{"formula": "(0001) face of ruthenium with 25% of its hcp hollows filled by oxygen in a 2×2 superstructure", "case": "surface Ru atom (bonded to 9 Ru, and to O of the adsorbate; 1.2 Å below the adsorbate-free surface's top heavy atom; one of 3 alike) beside reacted RuO4 (split into O2Ru (on Ru) and 2 × O (on Ru)), areal coverage of 0.99 per square nanometer", "xc": "r2SCAN+rVV10", "remark": "other products may be lower", "d_min(Ru–Ru) [Å]": 2.58, "longest Ru–Ru bond length [Å]": 2.72, "d(Ru–O_ads) [Å]": 1.92}